{"formula": "the reaction PF2* → PF* + F* on Al-terminated NiAl(100)", "xc": "rev-vdW-DF2", "remark": "further bonds break past the saddle", "F-P distance in the transition state (breaking bond) [Å]": 2.22, "magnitude of the transition state's imaginary frequency (rigid slab) [cm-1]": 199, "net Bader charge on the adsorbate in the transition state [e]": -2.32, "zero-point correction to the forward barrier [eV]": -0.02}